Calculated properties

The (100) surface plane of BaPtGa in No. 129 (6.9 Å film) was studied in SevenNet-l3i5 (machine-learned potential), where its surface energy equals 0.5 J/m2.
Within PET-MAD-S 1.6 (machine-learned potential), the (010) surface plane of InGa₄P₄As in No. 8 (7.9 Å film) is found to have a surface energy of 0.8 J/m2.
The (100) surface plane of LaPtGe₃ in No. 107 (6.7 Å film) was studied in r2SCAN meta-GGA, where its surface energy equals 0.9 J/m2.
Within optB86b-vdW, the (100) surface plane of ScNbSi in No. 129 (3.8 Å film) (remark: doubtful: it includes the strain energy of another functional's geometry) is found to have a surface energy of 2.0 J/m2.
The (010) surface of TlTaSe3 in Pnma (7.2 Å film) was studied in HSE06 hybrid DFT, where its surface energy equals 0.1 J/m2.
Within r2SCAN meta-GGA, the (100) surface plane of trititanium aluminide in No. 59 (9.2 Å film) is found to have a surface energy of 2.1 J/m2.
The (10-10) surface plane of Sc₃Pd₂Al₃Si in No. 189 (6.1 Å film) was studied in r2SCAN meta-GGA, where its surface energy equals 1.6 J/m2.
The (010) surface plane of TiIr₂ in No. 65 (11.8 Å film) was studied in vdW-DF, where its surface energy equals 3.0 J/m2.
Within HSE12, the (10-10) surface of Hf2GaN in P63/mmc (11.0 Å film) (remark: doubtful: it includes the strain energy of another functional's geometry) is found to have a surface energy of 2.5 J/m2.
Within r2SCAN meta-GGA, the (11-20) surface plane of FrLuSe₂ in No. 166 (10.3 Å film) is found to have a surface energy of 0.5 J/m2.
The (001) surface plane of Nb₄SbSe₈ in No. 216 (10.6 Å film) was studied in HSE06 hybrid DFT (remark: doubtful: it includes the strain energy of another functional's geometry), where its surface energy equals 0.2 J/m2.
The (311) surface plane of antifluorite dicalcium stannide (11.3 Å film) was studied in HSE06 hybrid DFT (remark: doubtful: it includes the strain energy of another functional's geometry), where its surface energy equals 1.0 J/m2.
Within MS-PBEl, the (010) surface plane of Pb₂SnSSe₂ in No. 44 (12.0 Å film) (remark: doubtful: it includes the strain energy of another functional's geometry) is found to have a surface energy of 0.1 J/m2.
The (001) surface plane of VAl₁₂ in No. 204 (7.5 Å film) was studied in r2SCAN meta-GGA, where its surface energy equals 1.1 J/m2.
The (010) surface plane of Mg₂Y₃Au₃In in No. 38 (6.5 Å film) was studied in PET-OMat-S (machine-learned potential), where its surface energy equals 1.1 J/m2.
The (110) surface plane of Mo₃Cr in No. 123 (4.3 Å film) was studied in HSE06 hybrid DFT (remark: doubtful: it includes the strain energy of another functional's geometry), where its surface energy equals 3.1 J/m2.